Calculated properties

| Compound | Symmetry | System | Functional | Remark | Result |
|---|---|---|---|---|---|
| a-InGaZnO4 obtained at a quenching rate of 3 K ps⁻¹ | - | O atom (bonded to 3 In and 1 Ga; 4.00 Å from the defect) at interstitial H (charge -1; as H on metal; nearest metals Ga at 1.7 Å, Zn at 1.9 Å, Ga at 2.4 Å, Ga at 2.6 Å and Ga at 3.2 Å) | r²SCAN | such values missed their lab check; a learned potential made the glass; usually not the lowest form at this charge | C_Q(¹⁷O) -2.66 MHz; EFG asymmetry parameter η 0.15 |
| amorphous oxide with a metal composition of In:Ga:Zn = 3:1:1 | - | O atom (bonded to 3 In and 1 Ga at 1.93 to 2.35 Å) (the lower in coupling of 2 such), defect-free quenched configuration #2 | r²SCAN with semicore states | such values missed their lab check; a learned potential made the glass | C_Q(¹⁷O) -3.18 MHz |
| bare (0001) face of ruthenium | - | pentakis(dimethylamido)tantalum adsorbed on a full inhibitor layer of acetylacetone (enol) (bound by Hacac → C5H7O2* + ½ H2; 2.5 per nm²), supercell area 1.57 nm², p_gas = 10 Pa | transition-state theory on r²SCAN+rVV10 | not checked against measurements; with estimated vibrations | log10 of the equilibrium site occupancy (fraction of sites) by the intact molecule at 250 °C, neglecting reactions -6.4 |
| α-cristobalite SiO2(101) with 4.9 Q³ silanols/nm² | - | O atom (bonded to V; accepting an H bond from O) of intact adsorbed VOCl3, adsorbed at a surface density of 0.61 × 10¹⁴ per cm² | r²SCAN ΔSCF on r²SCAN+rVV10 geometries | not checked against measurements | O 1s CLS vs. V-bonded O in gas-phase VOCl3 -0.89 eV; O 1s CLS in the initial-state approximation, relative to O bonded to V in isolated VOCl3 molecules -0.05 eV; final-state relaxation contribution to the O 1s chemical shift from oxygen bonded to vanadium in the free VOCl3 molecule -0.84 eV |
| β-ZrF4(100) with one added ZrF4 unit | - | reaction Zr* + 4 F* + TMEDA(g) → ZrF4(TMEDA)(g) (TMEDA = tetramethylethylenediamine) at the added Zr atom (originally bonded to 6 F), 1.54 nm² cell | ωB97M-V//r²SCAN+rVV10 | not checked against measurements | total reaction energy per atom removed -0.03 eV |
| monoclinic HfO2 | P21/c | interstitial Hf, charge -1, spin 1/2, about C1 symmetry, nucleus: Hf with 7 O at 2.12 to 2.28 Å and 1 Hf at 2.65 Å, 2.65 Å from the atom with the most spin | HSE | - | Voronoi atomic spin population ρ 0.230 electrons; s contribution to the site's PAW-sphere spin magnetisation 0.003 electrons; p-projected spin magnetization within the atom's PAW sphere 0.006 electrons; d-projected spin magnetization within the atom's PAW sphere 0.182 electrons |
| bare (110) face of molybdenum | - | reaction MoO2(acac)2 → C10H13MoO6* + H* (by C-H scission; MoO2(acac)2 = bis(acetylacetonato)dioxomolybdenum) at a full inhibitor layer of acetylacetone (enol) (bound by Hacac → C5H7O2* + ½ H2; 3.3 per nm²), less one molecule per cell,, supercell area 1.54 nm², p_gas = 10 Pa | transition-state theory on r²SCAN+rVV10 | not checked against measurements; assumes that the H is carried off; the inhibitors move aside, over an unknown barrier; with estimated vibrations | log10 of net reaction events per site per second at 150 °C, disregarding competing reactions 4.1; log10 of net reaction events per site per second at 250 °C, disregarding competing reactions 4.1; log10 of net reaction events per site per second at 350 °C, disregarding competing reactions 4.1 |
| gaseous AlH2(NH3) | - | name: amminedihydridoaluminium | B2GP-PLYP-D3(BJ)//ωB97X-D3(BJ) | not checked against measurements | VIE 6.37 eV; adiabatic ionization energy (AIE) 5.45 eV; EA (adiabatic, anion made up of loosely associated fragments) 0.19 eV; VDE (fragmented anion, loosely held together) 1.42 eV |
| Cu | Fm-3m, #225 | diffusion of interstitial S | RPBE on rescaled r²SCAN geometries | not checked against measurements; the small cell strains the saddle, raising its energy | migration energy for three-dimensional diffusion excluding zero-point energy 0.54 eV; energy barrier to diffusion in 3D with zero-point vibrational energy from r2SCAN 0.52 eV |
| bare (100) face of TiN | - | N atom (bonded to 2 C and Zr, and to Ti of the surface; one of 3 alike) of intact adsorbed Zr(NMe2)4, adsorbed at a surface density of 0.86 × 10¹⁴ per cm² | r²SCAN ΔSCF on r²SCAN+rVV10 geometries | not checked against measurements | initial-state part of the N 1s shift (relative to N bonded to 2 C and Zr in gaseous Zr(NMe2)4, after adding the adsorbate-free surface's work function) 0.82 eV |
| a-Si3N4 with an areal density of 4.3 per nm² for NH2 and 4.3 per nm² for NH | - | reaction Ru(C6H6)(chd) → Ru(C6H6)* + chd (Ru(C6H6)(chd) = (benzene)(1,3-cyclohexadiene)ruthenium) at a full inhibitor layer of acetic acid (bound by AcOH + NH2* → C2H3O2* + NH3; 4.3 per nm²), supercell area 1.16 nm², p_gas = 10 Pa | transition-state theory on r²SCAN+rVV10 | not checked against measurements; from a constrained structure, not a true saddle; its edge-sharing tetrahedra may be unusually reactive; one patch of a glass that a learned potential made; the constraint may raise the top; the slab has a lower form; the true top may be higher; with estimated vibrations | log10 of the frequency factor for reaction of the adsorbed molecule in s⁻¹ at 250 °C 13.3; decadic logarithm of the rate coefficient in s⁻¹ for reaction out of the adsorbed state at 250 °C -23.5 |
| PCl3 adsorbed on the hydroxylated monoclinic ZrO2 (-111) surface (4.5 bridging OH/nm²) | - | coverage 0.75 per nm², reacted: split into PCl (on O) and 2 × Cl (on Zr), 2 P-Cl bonds opened | rev-vdW-DF2//r²SCAN+rVV10 | not checked against measurements; other products may be lower | reactive adsorption energy from the gas (negative if exothermic) -1.72 eV |
| otherwise H-terminated Si(110) | - | reaction SnH3* → SnH* + H2(g) (elimination from an adsorbed fragment; the group's H leaves with one of its own H atoms) at two bonded surface atoms (Si-SnH3 and Si-H), A = 1.25 nm² per surface cell | ωB97M-V//r²SCAN+rVV10 with a CCSD(T) cluster correction | not checked against measurements; a higher saddle may lie on the way; the surface rearranged as it relaxed | activation barrier 1.52 eV; reverse barrier from the adsorbed products 1.04 eV |
| Rh(110) slab with a single Mo-for-Rh substitution at 5.2 Å depth | - | - | rev-vdW-DF2 | - | height of Mo relative to the top atomic plane of the clean surface -5.23 Å; Mo displacement from the ideal lattice site 0.00 Å; Mo–Rh NN distance 2.63 Å; Bader charge of the molybdenum atom 0.98 e; maximum atomic displacement d_max in the host 0.05 Å |
| Ni(CO)4/NiAl(110) adsorption system (Al/Ni-terminated, 5.3 CH3/nm² preadsorbed) | - | in-plane cell area 0.94 nm² | rev-vdW-DF2 | the layer rearranges into a lower form than its reference | sum of net atomic Bader charges over the adsorbate -0.05 e; work-function difference between the surface with and without the adsorbate -0.07 eV; highest unscaled harmonic adsorbate frequency ω_max 2097 cm-1 |
| anatase TiO2:Sn (1 Sn_Ti per 8 f.u.) | - | pseudomorphic (001) layer, biaxial strain ε∥ = +2%, P-42m, indexed on the ideal anatase cell with b ≥ a | DFT-LDA | the same calculation in PBEsol on the r2SCAN+rVV10 structure missed its lab check | a-axis high-frequency permittivity ε∞ 6.44; high-frequency relative permittivity ε∞ in the b direction 6.44; ε∞ along c 6.07 |
| *CCH2CH2CCCH2CHC + *O → *CCH2CH2CCCHCHC + *OH on Ir(111) | - | - | RPBE//rev-vdW-DF2 | a much lower path may exist | activation barrier with respect to the separately adsorbed reactants 1.45 eV |
| W(110) with 8.0 F/nm² on the terrace | - | etch step *WOF3 + *F → WOF4(g) (the W is an adatom, and takes F from the terrace), surface area of 1.13 nm² per cell | r²SCAN+rVV10 | not checked against measurements | reaction energy to the separated products 3.94 eV; reaction energy with the products still adsorbed 0.87 eV; desorption energy of the volatile product 3.07 eV |
| cleavage of the Sc–O bond by HCl in water for the Sc(OH)F(H2O)-OSc(OH)2(H2O) cluster model of Sc2O3 | - | pathway with the new ligand coordinating to the metal first, 3 additional explicit waters, preformed etchant complex at 1 mol/L | PBE0-D3(BJ)/SMD//B3LYP-D4 | this method missed its lab check; the vibrations don't confirm a saddle; includes the metal's uptake of water; the metal may hold too few waters; forms with a further bridge, which can be much lower, were left out | free energy of the Sc–Cl bond-forming transition state TS1 relative to the isolated reactants at 25 °C -68.2 kJ mol⁻¹ |
| asymmetric 56° (-7 -3 2)/(-3 -1 6) boundary in a θ-CuAl2 bicrystal | - | - | LAK + Landauer transport | the same calculation in r2SCAN missed its lab check on pure metals' clean boundaries | specific resistance (resistance × area) 0.919 fΩ m²; mean electron reflectance with the (-7 -3 2) grain as the incident side 44.2 %; mean electron reflectance with the (-3 -1 6) grain as the incident side 49.4 %; ballistic Landauer conductance per unit area 0.5094 ×10¹⁵ S/m² |
| V_O–NH complex near the a-SiO2/a-InGaZnO4 interface (model 2) | - | z = 3.2 Å into amorphous InGaZnO4, with z = 0 at interface 1 | HSE | one site in one model; the passivant doesn't stay bonded at the defect | total spin moment in charge state +1 1 Bohr magnetons; largest atomic Hirshfeld spin population, on N, charge state +1 0.78 Bohr magnetons |
| m-Hf0.5Zr0.5O2 (-101) slab in vacuum (P21/c, 8 cation layers) | - | layered Hf/Zr ordering, 4 adsorbed H2O per face, 35 Å² surface cell | r²SCAN+rVV10 | not checked against measurements | effective coordination number (ECN) in cation layer 1 from the surface, top and bottom averaged 6.6; effective coordination number (ECN) in cation layer 2 from the surface, top and bottom averaged 6.7; effective coordination number (ECN) in cation layer 3 from the surface, top and bottom averaged 6.7; effective coordination number (ECN) in cation layer 4 from the surface, top and bottom averaged 6.7 |
| antimony-doped Si3Ge (P-4m2) containing 2.5×10²⁰ cm⁻³ of substitutional Sb_Si (0.694% of that sublattice) | - | ordered alloy, periodic array of neutral dopants, site beside 2 Si and 2 Ge, at the undoped r2SCAN lattice, site symmetry mm2, no spin-orbit coupling | r²SCAN | the same calculation in HSE06 missed its lab check; another form is close in energy, and other methods may prefer it | rigid-band optical mass m*_opt along c of the undoped crystal at matched electron density 0.328 m_0; basal-plane (⊥ c) electron conductivity mass of the pristine host under equivalent rigid-band n-type doping 0.521 m_0 |
| amorphous oxide with a metal composition of In:Ga:Zn = 3:1:2 | - | O atom (neighbours Ga at 1.82 Å (which has 4 O), Ga at 1.90 Å (5 O), In at 2.40 Å (6 O), In at 2.45 Å (4 O); 2.19 Å from the defect) at an O vacancy (charge +1; the missing O was bonded to 2 In, 1 Ga and 1 Zn; nearest metals In at 1.7 Å, In at 1.9 Å, Ga at 2.2 Å, Zn at 3.0 Å and Ga at 3.4 Å) | HSE06 on r²SCAN geometries | a learned potential made the glass; it may ionize in a larger cell; this form is never the stable one in HSE06 | atomic s spin population ρs in the PAW sphere 0.009 electrons; p-projected spin density integrated over the atomic PAW sphere 0.072 electrons |
| Si0.5Ge0.5(100)-(2×1) with one F per dimer atom | - | etch step F(g) → F (on the site's own Ge), with none of the surface's bonds parted (the first reaction of F• near the Ge-Ge back bond of (*Ge)2GeF2; once the site has reacted with 1 F2), surface area of 1.22 nm² per cell | r²SCAN+rVV10 | this method missed its lab check on barriers; a barrierless path may exist; another bond may react more easily; its electronic state is in doubt; one random arrangement of the alloy; semilocal DFT tends to lower or remove radicals' barriers; the etchant has already bound at the start; the saddle may be that of another motion | reaction barrier with respect to the path's starting point 0.75 eV; ETS relative to the separated reactants -2.81 eV |
| product complex of the gas-phase ligand exchange Rh(cod)Cp + AlH3 → RhH(cod) + AlH2Cp | - | singlet; cod: 1,5-cyclooctadiene | ωB97X-D3(BJ) | - | Rh-C internuclear distance for the bond broken in going from reactants to products 3.49 Å; Mayer bond order of the Rh–C bond broken in the reaction 0.02; Al-H internuclear distance for the bond broken in going from reactants to products 1.82 Å; Mayer bond order of the Al–H bond broken in the reaction 0.45; Rh-H bond distance (bond that forms during the reaction) 1.67 Å; Mayer bond order of the new Rh–H bond made by the reaction 0.51 |
| hydroxylated β-Ga2O3(010), with 5.8 terminal OH and 5.8 bridging OH per nm² | - | surface O atom (bonded to 2 Ga, and to Hf of the adsorbate; 1.7 Å below the adsorbate-free surface's top heavy atom) beside the adsorbed product of the step O-H* + Hf(NMe2)4 → O-Hf(NMe2)3* + HNMe2, coverage 0.73 per nm² | r²SCAN on r²SCAN+rVV10 geometries | the product may have lower forms | ground-state Bader charge of O -1.30 e; q_Bader(O) with the core hole (hole charge included) -0.79 e |
| Cl-atom loss on electron ionization of gaseous Si(CF3)Cl2 (products: Si(CF3)Cl⁺ + Cl + 2 e⁻) | - | - | ωB97M-V//ωB97X-D3(BJ) | not checked against measurements | thermodynamic threshold (T = 0 K) 12.63 eV |
| surface reaction Ti(CH3)Cl2* → Ti(CH3)Cl* + Cl* on the Al-terminated γ-TiAl(110) surface | - | - | harmonic transition-state theory on rev-vdW-DF2 | this method missed its lab check on barriers; no saddle was found on the path | log10 of the forward rate constant in s⁻¹ at 200 °C 9.6; log10 of the forward rate constant in s⁻¹ at 300 °C 10.4; log10 of the forward rate constant in s⁻¹ at 400 °C 11.0; log10 of the reverse rate constant in s⁻¹ at 300 °C, per site at unit coverages 13.0 |